First-principles data

Compound; Space group; Case; Method; Remark; Result
polar orthorhombic HfO₂; Pca2₁; Hf-site Ti next to Hf-site Si, charge +1, spin 1/2, about C1 symmetry, nucleus: Hf with 7 O at 2.00 to 2.58 Å, 2.58 Å from the atom with the most spin; DD-PBE0 on HSE06 geometries; "a lower, rearranged state exists; the electron may be partly the host's own; the isotropic part lacks core polarization"; "isotropic ¹⁷⁷Hf hyperfine coupling a -6.25 MHz; axial ¹⁷⁷Hf hyperfine coupling b (A∥ = a + 2b) 0.32 MHz"
reaction Al(C2H5)2(Cp)* → Al(C₂H₅)₂* + (Cp)* on Al/Ru-terminated RuAl(110); -; -; harmonic transition-state theory on RPBE//rev-vdW-DF2; an adsorbate's ring lies on the surface, and has nearly left its metal; "log10 of the forward rate constant in s⁻¹ (200 °C) 12.8; log10 of the forward rate constant in s⁻¹ (300 °C) 13.1; log10 of the forward rate constant in s⁻¹ (400 °C) 13.1"
amorphous indium gallium zinc oxide with an atomic ratio of In:Ga:Zn = 5:1:3; -; Zn atom (bonded to 4 O at 1.93 to 2.04 Å), quenched structure 6, no defects; HSE06 on r2SCAN geometries; "such values missed their lab check; a learned potential made the glass"; quadrupole coupling C_Q of ⁶⁷Zn 20.6 MHz
GaAs; -; Ti interstitial, defect charge +1, spin moment 3 μ_B, concentration 1·10²⁰ cm⁻³, neglecting scattering by free electrons and holes; PBEsol (partly with r2SCAN force constants) + T-matrix and Boltzmann transport; "the same calculation in r2SCAN missed its lab check on dopants that give free carriers; the defect's scattering is probably a little low; leaves out scattering by the defect's spin or reorientation"; "reduction of the lattice thermal conductivity at 300 K 33 %; added thermal resistivity at 300 K 13 m K/kW"